Calculated properties

Calculations on aluminum tantalate in C2/m, monoclinic (calculated at 300 K) with r2SCAN yield a cubic anharmonic force as a percentage of the harmonic force at classical thermal displacements of 12, a percent of heat-carrying phonon scattering due to four-phonon processes of 3 and a Wigner coherence term as a percentage of total κ_L of 2.
With r2SCAN, we obtain for Ca2ZrO4 in Pbam (at 600 K) a cubic anharmonic force as a percentage of the harmonic force at classical thermal displacements of 22, a percent of heat-carrying phonon scattering due to four-phonon processes of 11 and a Wigner coherence term as a percentage of total κ_L of 15.
Calculations on monoclinic FePO4 in P21/c (at 300 K) with r2SCAN+U yield a cubic anharmonic force as a percentage of the harmonic force at classical thermal displacements of 14, a percent of heat-carrying phonon scattering due to four-phonon processes of 25 and a Wigner coherence term as a percentage of total κ_L of 16.
Calculations on BaHfGe2O7 in C2, monoclinic (calculated at 600 K) with r2SCAN yield a cubic anharmonic force as a percentage of the harmonic force at classical thermal displacements of 22, a percent of heat-carrying phonon scattering due to four-phonon processes of 13 and a Wigner coherence term as a percentage of total κ_L of 19.
Calculations on copper(III) fluoride in R-3c, rhombohedral (calculated at 300 K) with r2SCAN yield a cubic anharmonic force as a percentage of the harmonic force at classical thermal displacements of 19, a percent of heat-carrying phonon scattering due to four-phonon processes of 6 and a Wigner coherence term as a percentage of total κ_L of 3.
With r2SCAN, we obtain for MnSe in P63mc (at 300 K) a cubic anharmonic force as a percentage of the harmonic force at classical thermal displacements of 25, a percent of heat-carrying phonon scattering due to four-phonon processes of 29 and a Wigner coherence term as a percentage of total κ_L of 1.
Calculations on Sr3Al2MoO9 in P-3m1, trigonal (calculated at 600 K) with r2SCAN yield a cubic anharmonic force as a percentage of the harmonic force at classical thermal displacements of 18, a percent of heat-carrying phonon scattering due to four-phonon processes of 13 and a Wigner coherence term as a percentage of total κ_L of 24.
Calculations on CuCdAlS3 in Cm, monoclinic (calculated at 300 K) with r2SCAN yield a cubic anharmonic force as a percentage of the harmonic force at classical thermal displacements of 20, a percent of heat-carrying phonon scattering due to four-phonon processes of 19 and a Wigner coherence term as a percentage of total κ_L of 2.
With r2SCAN, we obtain for SrTm2O4 in Pnma, orthorhombic (calculated at 600 K) a cubic anharmonic force as a percentage of the harmonic force at classical thermal displacements of 21, a percent of heat-carrying phonon scattering due to four-phonon processes of 11 and a Wigner coherence term as a percentage of total κ_L of 18.
Calculations on alpha-BeI2 in Ibam (at 300 K) with r2SCAN+rVV10 yield a cubic anharmonic force as a percentage of the harmonic force at classical thermal displacements of 21, a percent of heat-carrying phonon scattering due to four-phonon processes of 21 and a Wigner coherence term as a percentage of total κ_L of 6.
With r2SCAN, we obtain for BaBOF3 in P2_1/c, monoclinic (calculated at 600 K) a cubic anharmonic force as a percentage of the harmonic force at classical thermal displacements of 19, a percent of heat-carrying phonon scattering due to four-phonon processes of 25 and a Wigner coherence term as a percentage of total κ_L of 30.
With r2SCAN, we obtain for Sc3IrO6 in R-3 (at 600 K) a cubic anharmonic force as a percentage of the harmonic force at classical thermal displacements of 22, a percent of heat-carrying phonon scattering due to four-phonon processes of 5 and a Wigner coherence term as a percentage of total κ_L of 15.
With r2SCAN, we obtain for SrAlSiH in P3m1, trigonal (calculated at 600 K) a cubic anharmonic force as a percentage of the harmonic force at classical thermal displacements of 27, a percent of heat-carrying phonon scattering due to four-phonon processes of 14 and a Wigner coherence term as a percentage of total κ_L of 2.
Calculations on Gd7LuO12 in I2_12_12_1, orthorhombic (calculated at 600 K) with r2SCAN yield a cubic anharmonic force as a percentage of the harmonic force at classical thermal displacements of 21, a percent of heat-carrying phonon scattering due to four-phonon processes of 5 and a Wigner coherence term as a percentage of total κ_L of 18.
With r2SCAN, we obtain for Cd2P3Cl in C2/c, monoclinic (calculated at 600 K) a cubic anharmonic force as a percentage of the harmonic force at classical thermal displacements of 24, a percent of heat-carrying phonon scattering due to four-phonon processes of 30 and a Wigner coherence term as a percentage of total κ_L of 17.
Calculations on YAsS4 in P-1 (at 600 K) with r2SCAN+rVV10 yield a cubic anharmonic force as a percentage of the harmonic force at classical thermal displacements of 25, a percent of heat-carrying phonon scattering due to four-phonon processes of 14 and a Wigner coherence term as a percentage of total κ_L of 13.